- step CH₃CH₂OH* → CH₃CH₂O* + H* on COD-precovered Ru(0001) (1.3 COD/nm²), 1.59 nm² cell, cod: 1,5-cyclooctadiene: harmonic transition-state theory on optB88-vdW//rev-vdW-DF2 (remark: the same calculation in rev-vdW-DF2 missed its lab check on clean surfaces' barriers) decadic logarithm of the forward rate coefficient in s⁻¹ at 200 °C 7.6, decadic logarithm of the forward rate coefficient in s⁻¹ at 300 °C 8.4, decadic logarithm of the forward rate coefficient in s⁻¹ at 400 °C 9.1, log10 k_b (s⁻¹ per site, unit coverages) at 300 °C 2.3
- GeCl₄ + CH₃SH → GeCl₃SCH₃ + HCl (gas-phase protonolysis): CCSD(T)//ωB97X-D3(BJ) (remark: the same calculation in ωB97M-V missed its lab check on activation energies; its basis overbinds saddles with such heavy atoms, so the barrier is probably too low) activation enthalpy at 298 K relative to the separated reactants on the singlet surface 103.7 kJ mol⁻¹
- TiN (space group Fm-3m), open step along [11-2] on the Ti-ended (111) surface, unreconstructed, one layer high, from the vicinal (243) surface with terraces 8.9 Å wide, second lowest-energy edge termination in PBEsol at midway chemical potentials, whose least coordinated atom is Ti with 2 neighbours, stoichiometric: RPBE on rescaled PBEsol geometries (remark: such dipoles came out smaller than the few measured ones) step dipole per period along the edge (positive values lower the work function) 1.035 D
- gaseous PtF(acac), name: (acetylacetonato)fluoroplatinum: binary-encounter-Bethe (BEB) theory on Hartree-Fock orbitals with an ωB97M-V threshold (remark: not checked against measurements) electron-impact ionization rate constant (Maxwellian EEDF, T_e = 2 eV) 3.8e-16 m³/s, electron-impact ionization rate constant (Maxwellian EEDF, T_e = 3 eV) 3e-15 m³/s, electron-impact ionization rate constant (Maxwellian EEDF, T_e = 5 eV) 2e-14 m³/s, electron-impact ionization rate constant (Maxwellian EEDF, T_e = 10 eV) 1.1e-13 m³/s
- amorphous In-Ga-Zn oxide (In:Ga:Zn = 2:1:3), Ga atom (bonded to 4 O; 3.82 Å from the defect) at an O vacancy holding one H (charge +1; as H on metal; the missing O was bonded to 1 In and 2 Zn; nearest metals Zn at 1.8 Å, In at 2.0 Å, Zn at 2.6 Å, Zn at 3.4 Å and Zn at 3.4 Å): HSE06 on r2SCAN geometries (remark: such values missed their lab check; a learned potential made the glass) ⁷¹Ga quadrupole coupling constant (C_Q) -12.3 MHz
- thermal ALD of Mo on Mo(321) from MoO2(acac)2, then CH3OH, doses: 10 Pa for 2 s then 100 Pa for 10 s, with 5 s purges, acac: acetylacetonate: a mean-field microkinetic model on optB88-vdW//rev-vdW-DF2 (worse than guessing on published processes) (remark: this model missed its lab check; every site acts as a step edge in the model; the precursor already loosens a ligand as it lands; the model has no sink for the precursor's carbon, so any that stays limits growth; saturation is unsure, as dense layers rebuild the surface; no growth of Mo, with solid C favoured; that may be false, as this functional puts deposition too far uphill) net number of Mo atoms deposited per unit area per cycle at 100 °C 0.00 atoms/nm², net number of Mo atoms deposited per unit area per cycle at 200 °C 0.00 atoms/nm², net number of Mo atoms deposited per unit area per cycle at 300 °C 0.00 atoms/nm², net number of Mo atoms deposited per unit area per cycle at 400 °C 0.00 atoms/nm²
- ordered Hf₀.₅Zr₀.₅O₂ (space group P-1), Si at the Hf position, chemically ordered alloy: r2SCAN with HSE06 band edges (remark: the carriers may be the host's own; a charge may not be stable; a further charge may be stable) highest stable defect charge state 3 e
- first activated complex in the wet oxidation of the Al-N bond of AlN cluster Al(OH)₂(H₂O)-NH₂ by H₂O₂ in aqueous solution, 3 further explicit waters, etchant at 1 mol/L, multistep oxidation; at this point: Al-O forms and 2 H transfers: ωB97M-V/SMD//B3LYP-D4 WBI of the Al–N bond to the leaving group 0.37, IAO charge on the central Al atom 1.48 e, IAO atomic charge on the departing N atom -0.80 e, Al-O WBO (bond being formed) 0.32